The (10-14) surface of Sn4As3 in R-3m was studied in r2SCAN+rVV10, where its work function equals 4.31 eV.
BiIO6 in #146 was studied in hybrid DFT (HSE06), where its calculated band gap equals 2.57 eV.
Experiment gives LaPt (Cmcm) a formation enthalpy of -199 kJ/mol (298 K, high temperature calorimetry). LaPt in Cmcm was studied in DFT-PBE, where its energy of formation equals -1.17 eV/atom.
LiLuO2 in #62 was studied in DFT (r2SCAN), where its volume equals 11.8 Å³/atom.
LaPdBi in #59 was studied in r2SCAN+rVV10, where its density equals 9.20 g/cm³, its energy above competing phases equals 65 meV/atom, its cohesive energy equals 4.77 eV/atom and its states at Fermi level equals 0.13 per eV per atom.
Within DFT (r2SCAN), HgTiO3 in R-3c is found to have a volume of 11.4 Å³/atom.
Within DFT (r2SCAN), Ta4Si3As5 in #111 is found to have a net moment of 0.00 μB/atom.
Within DFT (r2SCAN), Tl2BeSiO4 in #146 is found to have a volume of 13.2 Å³/atom.
Within r2SCAN+rVV10, the (021) surface plane of C49 zirconium disilicide is found to have a surface energy of 1.66 J/m2.
BaBr2·2H2O in #129 was studied in DFT (r2SCAN), where its electronic permittivity by r2SCAN equals 2.99.
Gd2GeI2 in #164 was studied in r2SCAN+rVV10, where its net moment equals 0.00 μB/atom.
spinel CdGa2O4 in Fd-3m (ion: O, by: vacancy, directions: 1) was studied in r2SCAN (on a learned potential's structures, which DFT didn't relax again where its forces were small, with any size correction from that potential's own relaxations), where its migration barrier for O by vacancies equals 0.39 eV.
Interstitial H in CaMg2Pt in Cmcm was studied in DFT (r2SCAN), where its binding energy of one added H atom equals 0.32 eV, its volume that one added H atom takes up equals 1.8 Å³ and its change of the cell's net moment with one H atom added equals 0.00 μB.
Within r2SCAN+rVV10, BaCd2I6 in Cmmm is found to have a volume of 44.0 Å³/atom.
Ba6SrO2(O2)5 in #8 was studied in hybrid DFT (HSE06), where its calculated band gap equals 3.63 eV.
Within DFT (r2SCAN), Zr6Ir7Ga16 in Fm-3m is found to have a density of 10.64 g/cm³, an energy above competing phases of 54 meV/atom, a cohesive energy of 5.14 eV/atom and a states at Fermi level of 0.49 per eV per atom.
Within DFT-PBE, the (010) surface of LaRe4Si2 in Cmmm (another cut) is found to have a surface energy of 1.61 J/m2.
The (101) surface plane of lithium hexafluoroarsenate (LiAsF6) in #84 was studied in r2SCAN+rVV10, where its ionization energy equals 10.95 eV.
HfP2S6 in #146 was studied in vdW-DF3-opt2, where its net moment equals 0.00 μB/atom.
Within DFT-PBEsol, cation-initiated AlGaPAs on SiGe3 under −1.2% strain is found to have a size of the barrier's strain of 0.241 %.
Within RPBE, the (131) surface of TbNiGe2 in Cmcm is found to have an adsorption energy of whole N2 in RPBE of -0.30 eV.
Si: silicon with 4 C added, structure aa2eb8 was studied in DFT (r2SCAN), where its energy from the start equals 1.12 eV.
NdCrO4 in I41/amd was studied in DFT-PBEsol, where its energy of formation equals -2.62 eV/atom.
GaSb, doped with 10^20.21 cm⁻³ Zn, grown at 700 °C with anion share 0.6 was studied in HSE (33% exact exchange) with PBEsol spin-orbit shift, where its acceptor level equals 0.0106 eV.
Within DFT (r2SCAN), Cd3In2O6 in #12 is found to have an energy of formation of -1.46 eV/atom.
Within an optimally tuned hybrid (PBE-based), hydrated lime (Ca(OH)2) in #164 is found to have a calculated excess of the least direct gap over the band gap, by the optimally tuned hybrid of 0.00 eV, a tuned share of exact exchange at short range of 37.5 % and a spread of the Wannier function that it's tuned on of 1.10 Å².
Within VASP (PBEsol with hybrid band edges), GaAs, doped with 10^19.5 cm⁻³ Be, grown at 900 °C with anion share 0.4 is found to have a log10 of the holes per cm³ of 19.50, a log10 of the compensating charge per cm³ of 16.33 and a supersaturation of -0.250 eV.
Within r2SCAN+rVV10, Ge3S4F4 in #81 is found to have a volume of 19.4 Å³/atom.
Within RPBE energies in a Boltzmann average over cells with 0 to 3 CO, Pd3Ag/Ru(0001) (ε = −1.5%, T = 120 °C) is found to have a CO coverage of 0.24 ML.
Ba4BiAs in #129 was studied in DFT-PBE, where its density equals 5.47 g/cm³, its energy above competing phases equals 54 meV/atom, its cohesive energy equals 3.00 eV/atom and its states at Fermi level equals 0.58 per eV per atom.
The (01-12) surface of LiBiF6 in R-3 was studied in band alignment in G0W0 (on r2SCAN's bands), where its ionisation energy by G0W0 equals 13.24 eV and its electron affinity by G0W0 equals 6.20 eV.
NaHf4OsBi2 in #140 was studied in DFT (r2SCAN), where its energy of formation equals -0.31 eV/atom.